At the CCSD(T)//ωB97X-D3(BJ) level, the gas-phase bond fission of TaO$_2$H yielding TaO$_2$ + H (remark: not checked against measurements) shows a bond strength (BDE, 0 K) of 3.02 eV.
According to transition-state theory on rev-vdW-DF2//r2SCAN+rVV10, methoxytrimethylsilane adsorbed on bare Ru(0001) (1.01 nm² cell, gas at 10 Pa) (remark: this method missed its lab check on desorption) has a log₁₀ of the equilibrium fractional surface coverage of the undissociated molecule at 250 °C, reactions excluded of -7.0.
According to rev-vdW-DF2, the reaction SiCl4* → SiCl3* + Cl* on Si-terminated NbSi2(10-12) has a Si-Cl bond length in the transition state (breaking bond) of 2.17 Å, a ν$_{imag}$ of the transition state (magnitude, slab frozen) of 85 cm-1, a transition-state net Bader charge of the adsorbate of -0.28 e and a ZPE correction to the forward barrier of -0.02 eV.
At the r2SCAN+rVV10 level, the reaction P-O + HF → P-F + H-O of one molecule with one P-O bond in phosphosilicate glass with one P to eight Si (modelled as Si32P4O74) (at one 1.56 Å bond picked as typical, with the attacked P bonded to 4 O, and the leaving O to 1 P and 1 Si at an angle of 143° to the bond) (remark: the glass is a bond-switching model; other bonds change too; the highest of 3 saddles; the H passes by way of another atom; a higher saddle may lie on the way) shows a zero-point energy correction to the transition-state energy relative to the free gas and the empty glass of 0.05 eV.
At the RPBE on rescaled r2SCAN geometries level, a freestanding 1.12-nm-thick (101)-oriented thin film of tetragonal Al$_2$Cu (I4/mcm) (18-atomic-layer slab, Al-terminated on both sides, unrelaxed spacing of 0.34 Å to the subsurface Cu layer) (remark: this method missed its lab check on elements' work functions; partly reconstructed from the ideal cut) shows a workfunction ϕ of 4.34 eV.
According to rev-vdW-DF2, SiH3OH adsorbed on Mo(111) (remark: this method missed its lab check on binding energies) has a Gibbs adsorption energy within the harmonic approximation at 200 °C and 10 Pa of -0.63 eV, a Gibbs adsorption energy within the harmonic approximation at 300 °C and 10 Pa of -0.38 eV and a Gibbs adsorption energy within the harmonic approximation at 400 °C and 10 Pa of -0.13 eV.
At the transition-state theory on ωB97M-V//r2SCAN+rVV10 level, tricarbonyl(cycloheptatriene)molybdenum adsorbed on a full inhibitor layer of acetic acid (bound by AcOH + NH2* → C2H3O2* + NH3; 4.3 per nm²), less one molecule per cell, on amorphous Si3N4 with 4.3 NH2 and 4.3 NH per nm² (1.16 nm² cell) (remark: not checked against measurements; one patch of a glass that a learned potential made; the slab has a lower form; with estimated vibrations) shows a k$_B$ T² d ln k$_{des}$/dT for molecular desorption at 250 °C of 0.84 eV, a log10 of the molecular desorption rate constant in s⁻¹ at 150 °C of 7.9, a log10 of the molecular desorption rate constant in s⁻¹ at 250 °C of 9.8 and a log10 of the molecular desorption rate constant in s⁻¹ at 350 °C of 11.1.
At the HSE06 on r2SCAN+rVV10 geometries level, zb-Al$_{0.75}$Sc$_{0.25}$N:Lu with Lu on 4.17% of cation sites (zero stress, one Al$_{34}$Sc$_{12}$Lu$_2$N$_{48}$ special quasirandom structure (SQS)) (remark: not checked against measurements) shows a ΔE$_{VBM}$ with respect to the wurtzite phase (aligned at anion sites) of -0.06 eV and a LUMO level relative to the wurtzite phase's LUMO, aligned at the anions of -0.81 eV.
According to HSE06 + Boltzmann transport with a constant relaxation time, orthorhombic NiHfP (Pnma) (r²SCAN meta-GGA geometry, axes labelled c, a, b from longest to shortest) (remark: the same calculation in r2SCAN missed its lab check on Hall coefficients for a constant mean free path; a component's sign depends on the scattering that is assumed) has a low-field ordinary Hall constant at 295 K for a field applied along the a direction (positive if hole-like) of 3.27 ×10⁻¹⁰ m³/C, an ordinary R$_H$ (B ∥ b, B → 0, 295 K) of 0.991 ×10⁻¹⁰ m³/C, a normal Hall coefficient at 295 K in a weak magnetic field parallel to c (negative for n-type conduction) of 9.46 ×10⁻¹⁰ m³/C and an ordinary R$_H$ at 295 K (low-field limit, directional average, negative if electron-like) of 4.57 ×10⁻¹⁰ m³/C.
At the rev-vdW-DF2//r2SCAN+rVV10 level, an inhibitor layer of aniline (bound by aniline → aniline*) on a-HfO$_2$ with 6.7 F/nm² (simulation cell cross-section 1.19 nm²) (remark: r2SCAN+rVV10 missed its lab check on layers' densities and losses; one patch of a glass that a learned potential made; the slab has a lower form) shows a saturated surface coverage, with filling stopped when sites run out or the energy gain per further molecule is more than 0.5 eV below that of the first of 3.3 molecules per nm².
At the r²SCAN level, a Ga atom (bonded to 4 O; 2.90 Å from the defect) at an O vacancy holding one H (charge -1; as H on metal; the missing O was bonded to 2 In and 1 Ga; nearest metals Ga at 1.8 Å, In at 2.2 Å, In at 2.4 Å, Ga at 3.4 Å and Zn at 3.5 Å) in amorphous In-Ga-Zn oxide (In:Ga:Zn = 3:1:2) (remark: such values missed their lab check; a learned potential made the glass; it may ionize in a larger cell; metals trap two of the electrons, and in HSE06 such forms are almost never as stable as charge +1) shows a ⁷¹Ga quadrupole coupling constant (C_Q) of -15.8 MHz and an EFG asymmetry parameter η of 0.38.
According to PBE0-D3(BJ)/SMD//B3LYP-D4, the aqueous cleavage of the Si-H bond of Si-H on the dimer of a nine-atom cage cut from Si(100) and capped with H (a cluster model of silicon) by OH⁻ (1 M etchant, 3 more waters treated explicitly, associative channel) (remark: this method missed its lab check; the change with temperature is unreliable) has a common logarithm of the transition-state theory (TST) rate per bond per second in 1 molar etchant at 80 °C of 0.8.
At the HSE06 level, a V_O complex with 2 N replacing 2 neighboring O, near the a-Al$_2$O$_3$/a-InGaZnO$_4$ interface (z = 5.1 Å into amorphous Al$_2$O$_3$, with z = 0 at interface 1) (remark: one site in one model; shallow levels aren't counted; the defect moves or rebonds away from this site; includes a wider rearrangement of the stack) shows a preferred charge state for a Fermi level at the valence band top of amorphous InGaZnO$_4$ of 4 e and a stable charge state at the CBM of amorphous InGaZnO$_4$ of 0.00 e.
According to scalar-relativistic r2SCAN, a neutral Si atom interacting with a neutral W atom in vacuum (lowest-energy electronic solution found) has a splitting between the two lowest-energy electron configurations found (R = 1.6 Å) of 0.91 eV, a splitting between the two lowest-energy electron configurations found (R = 1.8 Å) of 0.22 eV, a splitting between the two lowest-energy electron configurations found (R = 2 Å) of 0.06 eV and a splitting between the two lowest-energy electron configurations found (R = 2.2 Å) of 0.20 eV.
At the LAK on r2SCAN geometries level, an O atom (bonded to 1 In and 2 Zn; 3.62 Å from the defect) at an O vacancy (charge +2; the missing O was bonded to 2 In, 1 Ga and 1 Zn; nearest metals Ga at 2.2 Å, In at 2.3 Å, In at 2.6 Å, Zn at 3.7 Å and Zn at 3.7 Å) in reduced-density amorphous InGaZnO$_4$ (ρ = 5.53 g cm⁻³) (remark: such values missed their lab check; a learned potential made the glass; includes a lasting rearrangement of the glass) shows an electric quadrupole coupling constant C_Q of the O-17 nucleus of 6.00 MHz.
At the TASK level, an O vacancy near the interface of amorphous Al2O3 on amorphous InGaZn4O7 (6.4 Å into the amorphous InGaZn4O7 from interface 1, at a site bonded to 1 Ga + 1 In + 2 Zn) (remark: one site in one model; the glass itself may hold the carrier; not converged with the cell's size; a lower structure may be missing; the same calculation in HSE06 missed its lab check) shows a (+2/0) charge transition level above the a-InGaZn$_4$O$_7$ VBM of 1.27 eV.